Simulation summary

TaCl₄F + HF → TaCl₃F₂ + HCl (gas-phase protonolysis) by ωB97X-D3(BJ) -> length of the newly formed Ta–F bond in the first product 1.88 Å, Ta–F Mayer bond order in the first product (new bond) 1.06, Ta Hirshfeld charge (first product) 0.74 e, new H–Cl bond length in the second product 1.28 Å, H–Cl Mayer bond order in the second product (new bond) 0.99